Simulation summary

1. Ag1 As1 In1 O5 (C2/m, No. 12): r2SCAN+rVV10 E_form -1.17 eV/atom
2. Ge2 Ta1 V1 (P2_1/m, No. 11): r2SCAN net magnetic moment μ 0.00 μB per atom
3. Co1 In1 O5 Te1 (P2_1, No. 4): r2SCAN+U+rVV10 maximum on-site magnetic moment 2.57 Bohr magnetons, magnetisation μ_0M 0.00 T, energy by which FM order is favored over the best competing order -5 meV per magnetic atom
4. H2 N2 O4 Si3 (I-42m, No. 121): HSE06 calculated E_g (direct) 6.49 eV
5. Mn4 O5 V1 (I4/m, No. 87): r2SCAN+U E_form -2.00 eV/atom
6. Cu5 Ga1 O4 (P-1, No. 2): r2SCAN mean atomic volume 11.0 Å³/atom
7. ordered CrSeI0.5Br0.5 (Pmm2, No. 25): r2SCAN+rVV10 calculated band gap E_g 0.44 eV
8. Co1 Cu1 In2 Se5 (I-42d, No. 122): r2SCAN+rVV10 E_form -0.45 eV/atom
9. O4 Ru1 Zn3 (I4/mmm, No. 139): r2SCAN E_form -1.13 eV/atom
10. Bi1 Sc1 (P6_3/mmc, No. 194): the learned potential PET-MAD, at its own relaxed structure and not DFT's volume V after geometry optimisation with a machine-learned force field 27.92 Å³/atom, E_f (MLIP energies, MLIP-relaxed geometries) -0.836 eV/atom, ML-potential decomposition energy (negative if stable, all structures relaxed with the same potential) 23 meV/atom
11. Ge1 N6 Ti2 W1 (P2_1/c, No. 14): r2SCAN mean atomic volume 12.4 Å³/atom
12. Ni1 Sb3 Ti5 (P6_3/mcm, No. 193): r2SCAN elastic shear modulus 72 GPa, E 181 GPa